Computed values

We ran HSE06-D3(BJ)//r²SCAN+rVV10 on the reaction N-GaMe2* + NH3 + NH3 → N-GaMe(NH2)* + CH4 + NH3 (co-reactant's ligand exchange; following N-H* + GaMe3 → N-GaMe2* + CH4; the grafted Ga is bonded to one N and one NH2 of the surface) on NH₂/NH-terminated β-Si₃N₄(0001) (6.0 and 6.0 nm⁻², respectively) (1.50 nm² cell) and found that its calculated gap of the thin slab with its surface states (before the step) is 4.33 eV, its highest occupied level of the slab (before the step, relative to vacuum) is -5.23 eV, its lowest unoccupied level of the slab (before the step, relative to vacuum) is -0.90 eV and its calculated gap of the thin slab with its surface states (at the transition state) is 3.75 eV.
When the etch step (*O)SiF3 + H2O(g) → *OH + SiF3(OH)(g) (H2O breaking the last Si-O back bond; once the site has reacted with 1 HF) on α-quartz SiO₂(0001) with 9.7 × 10¹⁴ F atoms/cm² (1.44 nm² cell) is calculated with HSE06-D3(BJ)//r²SCAN+rVV10 (remark: one edge is a state of the slab's back), the calculated gap of the thin slab with its surface states (before the step) is 7.74 eV, the highest occupied level of the slab (before the step, relative to vacuum) is -10.19 eV, the lowest unoccupied level of the slab (before the step, relative to vacuum) is -2.46 eV, the calculated gap of the thin slab with its surface states (at the transition state) is 7.63 eV, the calculated gap of the thin slab with its surface states (after the step, with any gaseous product gone) is 7.43 eV and the highest occupied level of the slab (after the step, with any gaseous product gone, relative to vacuum) is -9.88 eV.